monoclinic HfO2 in P21/c, interstitial Hf, net spin 1 μB at charge +1 and 0 μB at charge 0, in a metastable form at charge +1; r²SCAN (remark: the host also self-traps holes; such values missed their lab check); emission width at 0 K (hole capture at charge 0) 0.42 eV